bare cubic TaN(100), distorted, Mo atom (in ClMoO2; bonded to 2 O and Cl, and to N and Ta of the surface) of the adsorbed product of the step MoO2Cl2 → MoO2Cl* + Cl*, coverage 0.65 per nm² by r²SCAN ΔSCF on r²SCAN+rVV10 geometries (remark: not checked against measurements; the thin slab distorts; the surface is metastable, as it has a lower form; the program warned about the relaxation's electronic state; the slab is probably too thin, so it may be 0.4 eV off; the product may have lower forms; less sure for a transition metal in a compound) → work-function-corrected Mo 3d5/2 BE shift (adsorbate-free surface Φ added) relative to Mo coordinated by 2 O and 2 Cl in gas-phase MoO2Cl2 -7.77 eV, Mo 3d5/2 initial-state CLS (vs. Mo bonded to 2 O and 2 Cl in gas-phase MoO2Cl2, adsorbate-free surface work function added) -3.72 eV, final-state (screening) part of the Mo 3d5/2 shift (relative to Mo bonded to 2 O and 2 Cl in gaseous MoO2Cl2, after adding the adsorbate-free surface's work function) -4.05 eV
clean W(110) surface, Mo atom (in C12H30MoN4; bonded to 4 N, and to W of the surface) of reacted Mo(NtBu)2(NMe2)2 (split into C10H24MoN3 (on W) and C2H6N (on W)), surface coverage 0.67 nm⁻² by PBEsol ΔSCF on r²SCAN+rVV10 geometries (remark: not checked against measurements; other products may be lower; less sure for a transition metal in a compound) → core-level Mo 3d5/2 binding-energy shift (relative to Mo bonded to 4 N in gaseous Mo(NtBu)2(NMe2)2, after adding the adsorbate-free surface's work function) -1.58 eV
clean (110) surface of InP, Mo atom (bonded to 2 O and 2 Cl, and to P of the surface) of intact adsorbed MoO2Cl2, surface coverage 0.68 nm⁻² by r²SCAN ΔSCF on r²SCAN+rVV10 geometries (remark: not checked against measurements; less sure, as electrons probably drifted into a level that the hole pulls down; less sure for a transition metal in a compound) → binding-energy shift ΔEB of the Mo 3d5/2 level from that of Mo bound to 2 O and 2 Cl in gaseous MoO2Cl2 -3.30 eV, ΔBE_final(Mo 3d5/2) (screening term, vs Mo bonded to 2 O and 2 Cl in gas-phase MoO2Cl2) -3.19 eV
Ge(100)-(2×1), with one OH and one H on each dimer, and every OH on the same side of the row, Mo atom (bonded to 2 O and 2 Cl, and to O of the surface) of intact adsorbed MoO2Cl2, coverage 0.78 per nm² by r²SCAN ΔSCF on r²SCAN+rVV10 geometries (remark: not checked against measurements; less sure, as electrons probably drifted into a level that the hole pulls down; less sure for a transition metal in a compound) → binding-energy shift ΔEB of the Mo 3d5/2 level from that of Mo bound to 2 O and 2 Cl in gaseous MoO2Cl2 -3.42 eV, ΔBE_final(Mo 3d5/2) (screening term, vs Mo bonded to 2 O and 2 Cl in gas-phase MoO2Cl2) -3.10 eV
hydroxyl-covered hexagonal La2O3(0001) bearing 10.0 OH groups per square nanometer, Mo atom (bonded to 6 F, and to O of the surface) of intact adsorbed MoF6, surface coverage 0.83 nm⁻² by PBEsol ΔSCF on r²SCAN+rVV10 geometries (remark: not checked against measurements; one of several forms of this termination; the surface is metastable, as it has a lower form; a bond of the surface opens; a little less sure, as it converged slowly; less sure for a transition metal in a compound) → shift in Mo 3d5/2 core ionisation energy relative to molybdenum attached to 6 F in MoF6 gas -6.05 eV